First-principles data

Within DFT (PBEsol), the band of the umbrella of CH3 bonded to Si (3 modes per cell) at the reacting site before the step O-SiMe3* + AlMe3 → O-AlMe2* + SiMe4 (earlier: SiMe3(NMe2) binds at O-H and loses NMe2 as HNMe2) on Q³ α-cristobalite SiO₂(101) surface (4.9 SiOH nm⁻²) (1.6 nm² cell) (remark: such values missed their lab check in r2SCAN+rVV10) is found to have a harmonic freq. (intensity-weighted avg.) of 1216 cm-1.